First-principles data

r2SCAN meta-GGA gives a two-dimensional crystal of Al2S3 (aluminum sulfide) an ionization potential of 7.20 eV.

r2SCAN meta-GGA gives a sheet of Ag2WSe4 (space group I-42m) (2 layers) an ionization potential of 5.34 eV.

DFT-LDA predicts that the (110) surface of cubic CaAuBi (4.8 Å thick film) has an ionization potential of 3.15 eV.

r2SCAN meta-GGA gives a two-dimensional crystal of 4H-silver iodide (thickness of 2 layers) an ionization potential of 5.94 eV.

DFT (PBEsol) gives the (100) surface of BaNb2O6 (barium metaniobate) (space group Pbam, No. 55) (12.1 Å thick film) an ionization potential of 5.92 eV.

r2SCAN+D3(BJ) gives a two-dimensional crystal of Ta2W2S7Se (space group Cm, No. 8) (thickness of 2 layers) (remark: doubtful) an ionization potential of 5.85 eV.

HSE06 hybrid DFT predicts that the (010) surface of SrYAuSe3 (space group P21/m, No. 11) (6.1 Å thick film) has an ionization potential of 4.91 eV.

DFT (PBEsol) predicts that the (11-20) surface of ScInN2 (space group P3m1, No. 156) (8.9 Å thick film) has an ionization potential of 4.46 eV.

HSE06 hybrid DFT predicts that the (010) surface of MnZnF4 (space group P21/c, No. 14) (4.8 Å thick film) (remark: not the ground state) has an ionization potential of 7.96 eV.

r2SCAN meta-GGA gives the (100) surface of Cs2MnF2Cl4 (space group I4/mmm, No. 139) (10.3 Å thick film) an ionization potential of 6.78 eV.

r2SCAN meta-GGA gives the (100) surface of TlInSe (space group C2/m) (10.8 Å film) an ionization potential of 3.71 eV.

HSE06 hybrid DFT gives a two-dimensional crystal of ZrTi3Te8 (remark: doubtful) an ionization potential of 4.94 eV.

r2SCAN+D3(BJ) gives a two-dimensional crystal of VPtSe4 (space group C2/m, No. 12) (1-layer-thick film) (remark: doubtful: the cells may differ in a second way, such as a distortion that only some of them made, so their differences needn't come from the stated change) an ionization potential of 5.39 eV.

HSE12 predicts that the (10-10) surface of YScN2 (space group R-3m, No. 166) (3.8 Å thick film) has an ionization potential of 4.13 eV.

r2SCAN meta-GGA gives the (110) surface of GaGe2Sb (space group I-42d, No. 122) (4.2 Å thick film) an ionization potential of 4.81 eV.

r2SCAN+SOC gives the (11-20) surface of Sr2Au2PAs (space group P-6m2, No. 187) (8.8 Å thick film) an ionization potential of 3.77 eV.